DFT results

Cs2AuBi in Cmcm ((100) plane strained biaxially by +3%) was studied in M11, where its calculated band gap equals 4.79 eV.

BaIrGa6 in P4/mmm was studied in HSE06, where its calculated band gap equals 0.00 eV.

Ti2TaSn in P42/mmc was studied in r2SCAN+SOC, where its calculated band gap equals 0.00 eV.

Within MS-B86bl, NbPdSi in Pnma (-2.4% biaxial strain in the (010) plane) is found to have a calculated band gap of 0.00 eV.

InGaSSe in R3m (+0.8% biaxial strain in the (0001) plane) was studied in GW (G0W0@r2SCAN), where its calculated band gap equals 1.61 eV.

GeI3 in R-3 was studied in GW (G0W0@r2SCAN), where its calculated band gap equals 3.91 eV.

Pt3Fe3Cu2 in Cmmm (on the lattice of Ni3Fe3Cu2) was studied in HSE12s (remark: doubtful: the cell isn't fully relaxed), where its calculated band gap equals 0.00 eV.

In experiments on URh2Ge2 (phase not stated), the band gap is 0 eV (a metal, no gap). Within HSE06, URh2Ge2 in P4/nmm (remark: not the ground state) is found to have a calculated band gap of 0.00 eV.

Within HSE06, SrRu2Ge2 in I4/mmm is found to have a calculated band gap of 0.00 eV.

Within CAM-B3LYP, Cs2TlBr3 in Immm is found to have a calculated band gap of 7.45 eV.

Within HSE06, ScIrRu2 in P4/mmm is found to have a calculated band gap of 0.00 eV.

LiZrNiIn in P-43m was studied in optB86b-vdW, where its calculated band gap equals 0.00 eV.

Sc2Cu2Al2InSn in Cmmm ((100) plane strained biaxially by +2.25%) was studied in r2SCAN, where its calculated band gap equals 0.00 eV.

Within HSE06, Sr2Ni6Sn in C2/m (-1% axial strain in the [100] direction) is found to have a calculated band gap of 0.00 eV.

Mg2Zn3S4Te in R3m was studied in HSE06, where its calculated band gap equals 1.16 eV.

ordered Mg0.5Hg0.5S0.25Se0.75 in P3m1 was studied in MVS, where its calculated band gap equals 1.52 eV.